Formula & Space group & Case & Theory & Remark & Result \\
\hline
Zr$_4$Pt$_4$PbGeSn$_2$ & Cm & - & DFT-PBEsol & - & E$_{form}$ -0.97 eV/atom \\
Li$_7$TaO$_6$ & R3 & +1.2% uniaxial deformation along [0001] & AM05 & - & average volume per atom 9.4 Å³/atom \\
NiPt$_2$Rh & P4/mmm & - & DFT-HSE06 & - & mean density of states in a window of roughly ±0.4 eV centred on E$_F$ 0.686 states/eV per atom; spin polarization ratio near the Fermi energy -19.86 %; largest local spin magnetic moment μ$_{spin}$ 1.052 μB \\
SrMn$_2$Cl$_6$ & P$\bar{3}$1m & - & DFT-r2SCAN & without LO-TO splitting & highest Γ-point phonon frequency 256 cm⁻¹ \\
Pb$_3$CdSnS$_5$ & R3m & - & DFT-HSE06 & - & E$_{form}$ -0.53 eV/atom \\
Ga$_4$NAs$_3$ & Pmm2 & - & DFT-PBEsol & without LO-TO splitting & highest Γ-point phonon frequency 533 cm⁻¹ \\
YAgSe$_2$ & C2/m & +1% (010) biaxial strain & DFT-r2SCAN & - & average volume per atom 26.6 Å³/atom \\
InMnGaF$_6$ & P312 & +1.5% (0001) biaxial strain & AM05 & - & average volume per atom 17.0 Å³/atom \\
Rb$_2$CrF$_5$ & P4/mmm & +1.5% (001) biaxial strain & PBEsol+U & - & magnetic moment per atom 0.00 μ_B/atom \\
Ca$_2$CoPt$_3$ & C2/m & - & DFT (LDA) & doubtful: it includes the strain energy of another functional's geometry & E$_{form}$ -0.77 eV/atom \\
Mg$_2$Sc$_3$Ag & P4/mmm & - & DFT-r2SCAN & - & phonon resistivity ρ$_{ph}$ perpendicular to c at T = 300 K 29.58 uOhm cm; c-axis ρ$_e$-ph at 300 K 33.60 uOhm cm; total EPC strength λ 0.346; electron mean free path (EMFP) at 300 K 4.539 nm \\
Mo$_2$Ru$_3$Al & P4/mmm & - & HSE12s+SOC & - & average volume per atom 13.8 Å³/atom \\